Computed values

Q: What does r2SCAN give for tetragonal Be₂TeO (P4̄m2) (remark: doubtful: the cell and its end members may not have kept one structure)?
A: The mixing energy relative to BeTe and BeO in the F4̄3m structure is 761.1 meV atom⁻¹.